When Al_Si-B_C in 4H-silicon carbide [P63mc] (4H polytype, charge +1, spin 1/2, on the hexagonal site of Si and the quasi-cubic site of C, about Cs symmetry, nucleus: C with 4 Si at 1.87 to 1.90 Å, 3.13 Å from the atom with the most spin, mean of 2 alike) is calculated with PBEsol on HSE06 geometries (remark: this charge is never the stable one; probably depends on the cell's size), the A_iso(¹³C) is 2.74 MHz, the ¹³C anisotropic hyperfine parameter b (A∥ = a + 2b) is 5.23 MHz and the net spin within the atom's Voronoi cell is 0.047 electrons.

When Pd_C in carbon [Fd-3m] (charge 0, spin 1, about C3v symmetry, nucleus: C with 3 C at 1.50 to 1.51 Å and 1 Pd at 1.85 Å, 1.85 Å from the atom with the most spin) is calculated with PBEsol on HSE06 geometries, the A_iso(¹³C) is -3.31 MHz, the ¹³C anisotropic hyperfine parameter b (A∥ = a + 2b) is -0.58 MHz and the net spin within the atom's Voronoi cell is 0.006 electrons.